ωB97X-D3(BJ) gives gaseous RhCl2(OH)⁻ (doublet, anion of: dichloro(hydroxo)rhodium) a shortest Rh–Cl bond length (central atom to ligand) of 2.280 Å, a largest Rh–Cl separation between centre and ligand of 2.318 Å, a r(Rh-O) of 1.894 Å, a ∠Cl–Rh–Cl of 103 degrees, a smallest Cl–Rh–O valence angle of 90 degrees and a maximum Cl-Rh-O angle of 168 degrees.